First-principles data

With r2SCAN, we obtain for a MoW(010) slab (Cmmm) (9.0 Å thick) a surface energy of 3.32 J/m².
With r2SCAN, we obtain for the neutral molybdenum vacancy in Mo2WSi6 (C222) (cell size N_atoms = 36) a mean outward NN displacement Δr around the defect of -0.069 Å and a max. displacement of host atoms of 0.110 Å.
Calculations on a 2D sheet of SnTiSe4 (P2/m) (2 monolayers) with PBE+D3(BJ) yield an average nearest-neighbor distance ⟨dNN⟩ of 2.592 Å, an out-of-plane distance between the outermost atoms of 9.192 Å and an average spacing between adjacent layers of 6.008 Å.
Measurements on CuSbS2 (Pnma) find an electron affinity of 3.43 eV (XPS). With PBEsol, we obtain for a chalcostibite CuSbS2(100) slab (12.0 Å thick) a conduction band minimum below the vacuum level of 4.84 eV.
With PBEsol, we obtain for a nitrogen-on-carbon substitution (next to 1 Si) in ZrSiC2 (R3m) (1 in every 14, with +3.6% equibiaxial strain parallel to (0001) in the ordered crystal's frame) a unit-cell parameter a of 3.402 Å, a cell parameter along the c axis of 16.46 Å, a mean nearest-neighbor distance dNN of the dopant site of 1.858 Å and a ΔV/V (per-atom volumes) of -0.427 %.
In experiments on CoFe (Pm-3m), the ordered moment is 2.8 μB (for Fe, ordered alloy, approximate, neutron diffraction and magnetization). With r2SCAN, we obtain for CoFe (Imma) a mean density of states in a window of roughly ±0.2 eV centred on EF of 0.467 states/eV per atom, a mean carrier speed at the Fermi energy of 5.362 10⁵ m/s, an electron spin polarization in an energy window around EF of -44.81 % and a maximum local spin moment of 2.901 μ_B.
With SCC-DFTB (tight binding), we obtain for Ag (C2/m) a mean density of states in a window of roughly ±0.4 eV centred on EF of 0.339 states/eV per atom.
With r2SCAN, we obtain for the neutral nitrogen vacancy (site 7 of 8) in ScB7N8 (Cm) (cell size N_atoms = 48) a maximum local spin moment of 0.119 μ_B.
With WC, we obtain for Al3GaP4 (P-43m) (remark: doubtful: it includes the strain energy of another functional's geometry) a mixing energy relative to AlP and GaP in the F-43m structure of 2.854 meV per atom.
With PBE, we obtain for spinel In2NiO4 a mean density of states in a window of roughly ±0.4 eV centred on EF of 0.420 states/eV per atom, an electron spin polarization in an energy window around EF of -99.25 % and a maximum local spin moment of 1.608 μ_B.
Calculations on a NbTaP4(010) slab (Cm) (8.1 Å thick) with PBEsol yield a workfunction of 4.50 eV.
Calculations on MoTa3O6 (R3) with vdW-DF (remark: doubtful: it includes the strain energy of another functional's geometry) yield a formation energy of -2.16 eV per atom.